Calculated properties

trigonal Sn3SeTe2 (space group P-3m1, trigonal) | r2SCAN meta-GGA | B0: 47 GPa
tetragonal Ta5Rh2 (space group I4/mmm, tetragonal) | DFT (PBEsol) | B0: 220 GPa
BaPtSeO6 (space group P312) | DFT (PBEsol) | B0: 110 GPa
LaAgSSe (space group R-3m) | MACE-MPA-0 (machine-learned potential) (remark: doubtful: the cell is unstable against strain in DFT) | B0: 56 GPa